- SrLaAsSe [R3m], La vacancy: r2SCAN+rVV10 with HSE06 band edges spectral width of the emission at T = 300 K (e⁻ capture, initial q = -2) 0.28 eV
- magnesium indium sulfide (MgIn<sub>2</sub>S<sub>4</sub>) [Fd-3m], point defect Sn<sub>In</sub>: DD-RSH-CAM trap level E<sub>t</sub> − E<sub>v</sub> (0/+) 2.50 eV, donor ionization energy (0/+) 0.82 eV, acceptor ionization energy (−/0) 2.55 eV, trap depth E<sub>c</sub> − E<sub>t</sub> (−/0) 0.78 eV
- LaOS [Cmce], (100) surface, ending in half a plane of S over La, from the bulk band edges: HSE06 electron affinity (EA) 3.4 eV
- Y<sub>0.967</sub>Ni<sub>0.033</sub>N [Fm-3m], random mixed crystal: r²SCAN volume per atom 15 Å^3/atom
- Sr2InNbO6 [P21/c], Mg on In's site: r2SCAN with HSE06 band edges (remark: further charges may be stable) unpaired-spin count for q = +2 1, unpaired-spin count for q = 0 1, unpaired-spin count for q = -1 0.00
- AlCuTeSe [Cc], (11-1) facet, Te termination above Al, Te and Al, from the bulk band edges: HSE06 ionisation energy 5.7 eV
- epsilon-Fe<sub>3</sub>Ge, (10-10) facet, FeGe termination above 2 Fe: r²SCAN electron work function 4.7 eV
- AgNa<sub>4</sub>F<sub>5</sub> [Immm], point defect Na<sub>Ag</sub>, Δμ at the growth limit of lowest defect ΔH<sub>f</sub>: r2SCAN with HSE06 band edges (remark: Its formation energy is below zero at every Fermi level, so either the crystal takes up this defect in bulk, or a competing phase that would limit it isn't listed) formation energy (E<sub>F</sub> = E<sub>g</sub>/2) -0.15 eV
- α-YSF [P4/nmm], neutral Y vacancy, Y-rich: r²SCAN unrelaxed formation energy E<sub>f</sub> 11.34 eV, change in net magnetic moment 1 μ_B
- BZT (barium zinc tantalate), (10-11) facet, half a layer of ZnO<sub>2</sub> termination above BaO, from the bulk band edges: r²SCAN electron affinity (EA) 1.7 eV
- Zn<sub>4</sub>PtPdLa<sub>2</sub> [Amm2], (102) facet, half a layer of La termination above Zn and PdZn: r²SCAN electron work function 3.5 eV
- Ba5Mo2N7 [P-1], (010) surface, ending in Ba over N, from the bulk band edges: HSE06 (remark: The ionisation energy lies outside the usual range, so it may be wrong) electron affinity (EA) 0.2 eV